{"formula": "Ba-doped rock-salt CaO (2 Ba replacing Ca in 16 formula units)", "case": "one quasi-random cell, stress-free, space group Fmmm, pseudocubic axes a ≤ b ≤ c, single domain at 0 K and fixed strain", "xc": "r2SCAN+rVV10 with PBEsol's Born charges and ε∞", "remark": "not checked against measurements", "permittivity between fields of ±1 MV/cm (along c)": 23.0, "polarization induced by 1 MV/cm (along c) [μC/cm²]": 1.95, "energy density stored at 1 MV/cm (along c) [J/cm³]": 0.97}
{"formula": "otherwise hydrogen-terminated Si(001) 2x1 surface with rebonded SB-type steps", "case": "reaction Ge2H6(g) → Ge2H5* + H* (dissociative adsorption) at the two atoms of the upper terrace's last dimer (bare Si and bare Si), in-plane supercell area 4.73 nm²", "xc": "r2SCAN+rVV10", "length of the new Ge-Si bond in the product [Å]": 2.39, "length of the new H-Si bond in the product [Å]": 1.49}
{"formula": "CH3C(C)NH2 on Pt(111)", "xc": "rev-vdW-DF2", "shortest bond from adsorbate C to surface Pt [Å]": 2.00, "longest C-C bond length within the adsorbate [Å]": 1.49, "C-H bond length within the adsorbate [Å]": 1.10, "C-N bond length within the adsorbate [Å]": 1.33, "N-H bond length within the adsorbate [Å]": 1.02}
{"formula": "RhSi", "sg": "No. 62", "case": "bound Cl–vacancy pair, with the vacancy on the Rh site,", "xc": "PBEsol on rescaled r2SCAN geometries", "remark": "not checked against measurements", "log10 of the vacancies per host atom needed to trap half of the Cl (100 °C)": -51.5, "log10 of the vacancies per host atom needed to trap half of the Cl (400 °C)": -28.6, "log10 of the vacancies per host atom needed to trap half of the Cl (800 °C)": -18.0}
{"formula": "alpha-Al2O3", "sg": "No. 167", "case": "complex formed by Zr on the Al site and Zn on the Al site, charge -1, spin 1/2, about C1 symmetry, nucleus: Al with 6 O at 1.78 to 2.01 Å, 3.64 Å from the atom with the most spin", "xc": "DD-PBE0 on HSE06 geometries", "remark": "the isotropic part lacks core polarization", "isotropic ²⁷Al hyperfine coupling a [MHz]": 23.4, "axial ²⁷Al hyperfine coupling b (A∥ = a + 2b) [MHz]": 1.20}
{"formula": "beta-Ga2O3", "case": "complex formed by Hf on the Ga site and Ca on the Ga site, minimum-energy configuration at every charge state", "xc": "DFT-HSE06", "remark": "not checked against measurements", "transition level above valence band (+1/0) [eV]": 0.50, "pressure coefficient of the transition level's height above the valence band (+1/0) [meV/GPa]": -5, "pressure coefficient of the transition level's depth below the conduction band (+1/0) [meV/GPa]": 51}
{"formula": "low-density amorphous structure of InGaZnO4 at 5.24 grams per cubic centimetre", "case": "In atom (bonded to 5 O; 3.61 Å from the defect) at an O vacancy with one H 2.8 Å away (charge -1; as H on metal; the missing O was bonded to 2 Ga and 2 Zn; the metals nearest to the vacant site are Ga at 1.5 Å, Ga at 1.6 Å, Zn at 2.5 Å, Zn at 2.8 Å and Ga at 3.6 Å)", "xc": "DFT-r2SCAN", "remark": "not checked against measurements; a learned potential made the glass; metals trap two of the electrons, and in HSE06 such forms are almost never as stable as charge +1; without the cell's charged background, about 0.2 eV higher per unit of positive charge; with the core hole its sign may differ", "initial-state In 1s binding-energy shift (relative to its element's mean in the defect-free film) [eV]": -0.38, "initial-state In 1s binding-energy shift (relative to the same atom without the defect) [eV]": -0.17}
{"formula": "zinc-blende AlAs", "case": "complex formed by an As vacancy defect and C on the As site, charge 0, Cs symmetry, local vibrational mode: the 8th highest of 11 found about its light atoms, mostly of atoms other than the defect's C, in a phonon gap", "xc": "DFT-r2SCAN", "remark": "the defect has a further local mode, which wasn't calculated", "share of the mode's kinetic energy (on an Al 2.04 Å from the defect's C, the highest in share of 3 such)": 0.27, "share of the mode's kinetic energy (on an Al 2.04 Å from the defect's C, the 2nd highest in share of 3 such)": 0.20, "share of the mode's kinetic energy (on an Al 2.04 Å from the defect's C, the 3rd highest in share of 3 such)": 0.19, "share of the mode's kinetic energy (on an Al 1.96 Å from the defect's C)": 0.03}
{"formula": "amorphous HfOF2", "case": "reaction HfI2* + F* + SiI4(g) → HfI3* + SiFI3(g) at a top Hf atom (originally bonded to 6 F), 1.39 nm² cell", "xc": "ωB97M-V//r2SCAN+rVV10", "remark": "not checked against measurements; a state may be metastable; one site of one small amorphous model", "reaction energy of the ligand's uptake [eV]": 0.02}
{"formula": "migration of Si atoms along the symmetric Σ7 [-111] tilt grain boundary on the (321) plane in fcc Ir", "xc": "DFT-PBEsol", "remark": "the same calculation in r2SCAN missed its lab check", "migration barrier of the pair of substitutional Si and a vacancy on Ir sites (along [-111]) [eV]": 1.24, "migration barrier of the pair of substitutional Si and a vacancy on Ir sites (along [1-45]) [eV]": 1.40, "migration barrier of the Si interstitial or interstitialcy (along [-111]) [eV]": 2.51, "migration barrier of the Si interstitial or interstitialcy (along [1-45]) [eV]": 2.89}
{"formula": "H_i defect in amorphous In-Sn-Zn oxide, cation ratio In:Sn:Zn = 4:1:1", "case": "150-atom cell, configuration 3, Fermi energy at the conduction band edge, ½H2 reference", "xc": "HSE06 (relaxed in HSE06)", "remark": "a learned potential made the glass; the activation energy is too high, to judge by measurements on In-Ga-Zn oxides; the highest saddle's energy is only estimated", "lowest formation energy plus long-range migration barrier (charge +1) [eV]": -0.29}
{"formula": "Ga3AlP4", "sg": "No. 215", "case": "Ru on the Ga site, alloy with ordered site occupancies", "xc": "DFT-r2SCAN", "remark": "this charge state isn't settled", "Bader charge of the Ru atom (defect charge -1) [e]": 0.17}
{"formula": "monoclinic HfO2", "sg": "P21/c", "case": "Zr on Hf's site next to interstitial N, charge -1, on the O site with 3 Hf at 2.04 to 2.14 Å", "xc": "DFT-r2SCAN", "remark": "such values missed their lab check", "initial-state O 1s binding-energy shift from the perfect crystal (one atom 3.1 Å from the defect's centre) [eV]": -0.27, "initial-state O 1s binding-energy shift from the perfect crystal (one atom 3.3 Å from the defect's centre) [eV]": -0.29, "initial-state O 1s binding-energy shift from the perfect crystal (one atom 3.5 Å from the defect's centre, the lower in value of 2 sorts there) [eV]": -0.24, "initial-state O 1s binding-energy shift from the perfect crystal (one atom 3.5 Å from the defect's centre, the higher in value of 2 sorts there) [eV]": -0.16, "initial-state O 1s binding-energy shift from the perfect crystal (one atom 3.7 Å from the defect's centre) [eV]": -0.22, "initial-state O 1s binding-energy shift from the perfect crystal (one atom 3.9 Å from the defect's centre) [eV]": -0.30}
{"formula": "polar orthorhombic (Pca21) HfO2 with Mg on 6.25% of the cation sites and Nb on 12.5% of the cation sites", "case": "stress-free, one quasi-random Hf26Nb4Mg2O64 cell, single domain, axis 1 the long one and 3 along the polarization as counted from fluorite", "xc": "r2SCAN+rVV10", "clamped-ion piezoelectric constant e33 [C/m²]": 0.60, "internal-strain part of the piezoelectric constant e33 [C/m²]": -2.07, "clamped-ion elastic constant C33 [GPa]": 451}
{"formula": "4H-SiC", "sg": "No. 186", "case": "complex formed by S on the C site and P on the Si site, 4H polytype, charge +1, on the Si site with 4 C at 1.88 to 1.89 Å and the C site with 4 Si at 1.88 to 1.90 Å, atom: C with 1 P at 1.81 Å and 3 Si at 1.89 to 1.91 Å, 1.8 Å from the defect", "xc": "r2SCAN ΔSCF", "remark": "such values missed their lab check", "core-level C 1s binding-energy shift (relative to the same site in the perfect crystal) [eV]": 0.83, "core-level C 1s binding-energy shift (relative to the mean over C's sites in the perfect crystal) [eV]": 0.80, "initial-state part of the C 1s shift (relative to the same site in the perfect crystal) [eV]": 0.97, "final-state (screening) part of the C 1s shift (relative to the same site in the perfect crystal) [eV]": -0.14}
{"formula": "bare CoSi2(111), ending in a Si-Co-Si trilayer", "case": "ordered monolayer of the amine C18H39N (R-NH2 → RNH2*, R = octadecyl), coverage 3.28 molecules nm⁻², 2 per surface cell", "xc": "r2SCAN+rVV10 on rev-vdW-DF2 geometries", "remark": "this kind of calculation missed its lab check; such changes were mostly too negative", "change in work function on coating [eV]": -2.91}
{"formula": "one Pd adatom at the triangular-microfaceted B step of the Al(111) surface", "xc": "transition-state theory on r2SCAN+rVV10", "remark": "this method missed its lab check on barriers; the adatom is metastable, as it's lower once it enters or rearranges the surface; the prefactor is assumed, and may be tenfold off; only a scale, as the barrier is under 3 kT", "rate per path of descending the step by exchange (25 °C) [s⁻¹]": 1.8e+11, "rate per path of descending the step by exchange (100 °C) [s⁻¹]": 2.8e+11, "rate per path of descending the step by exchange (250 °C) [s⁻¹]": 4.8e+11, "rate per path of descending the step by exchange (400 °C) [s⁻¹]": 6.5e+11}
{"formula": "oxygen interstitial close to the amorphous Al2O3/amorphous SiO2 interface", "case": "on the a-SiO2 side, 5.5 Å from interface 1, bonds to Si: 2 at charge +1, 2 at charge -2", "xc": "DFT-HSE06", "remark": "one site in one model; the defect moves or rebonds away from this site; its depth differs with its charge; this method missed its lab check", "isotropic O-17 hyperfine coupling of the atom with the most spin (charge state -1) [MHz]": -69.6}
{"formula": "Ca on Ga's site near the interface of Al2O3 on GaN(0001)", "case": "3.3 Å into the GaN from interface 1, the Ga face, (0001), of GaN against Al2O3", "xc": "TASK", "remark": "one site in one model; one charge is only metastable; involves a charge at which the stack's own anions bond to each other; the same calculation in HSE06 missed its lab check", "transition level above valence band of GaN (+1/0) [eV]": -0.03}
{"formula": "lone F atom on a substrate-free monolayer of hexagonal BN with one vacant N site", "case": "landed from the upper face, relaxed defect lacking up-down symmetry", "xc": "HSE06-D3(BJ) on r2SCAN+rVV10 geometries", "calculated gap between the filled and empty levels at Γ (in a periodic sheet of 71 atoms) [eV]": 4.98}
{"formula": "Ga_Al near the a-Al2O3/a-InGa3Zn2O8 interface", "case": "1.2 Å from interface 2 in a-Al2O3, coordinated by 4 O", "xc": "HISS", "remark": "one site in one model; shallow levels aren't counted; includes a wider rearrangement of the stack", "stable charge across the gap of amorphous InGa3Zn2O8 [e]": 0.00}
{"formula": "ZrSi2", "sg": "No. 63", "case": "Bi on the Si site, energetically preferred site among the inequivalent ones", "xc": "DFT-r2SCAN", "Bader charge of Bi [e]": -0.42, "magnetic moment of Bi [μB]": 0, "relaxation volume [Å³]": 14.1, "shortest Bi-Si distance [Å]": 2.78, "shortest Bi-Zr distance [Å]": 2.91}
{"formula": "ferroelectric o-phase (Pca21) Hf0.5Zr0.5O2 (001) layer between two grounded Mo (110) contacts", "case": "8 cation planes thick, ordered alloy, bcc Mo strained to fit the film, single domain, polarization counted from cubic fluorite, with Si in place of all the outermost cations at its top interface, at the top electrode", "xc": "PBEsol with a finer k-mesh on r2SCAN+rVV10 geometries", "remark": "the same calculation in r2SCAN+rVV10 missed its lab check; an interface reacted; includes any change in the interface's bonding", "change in the electron barrier on polarization switching (pointing away from the electrode minus toward it) [eV]": 0.65}
{"formula": "shorted capacitor of tetragonal (P4mm) PbZr0.5Ti0.5O3 (001) between Ru(0001) electrodes", "case": "11 cation planes thick, ending in (Zr,Ti)O2, ordered alloy, hcp Ru strained to fit the film, abrupt single-domain model, planes counted from the interface that the polarization points away from", "xc": "r2SCAN+rVV10", "remark": "not checked against measurements", "mean cation Bader charge in cation plane 7 [e]": 2.46, "mean cation Bader charge in cation plane 8 [e]": 1.40, "mean cation Bader charge in cation plane 9 [e]": 2.45, "mean cation Bader charge in cation plane 10 [e]": 1.38, "mean cation Bader charge in cation plane 11 [e]": 2.20}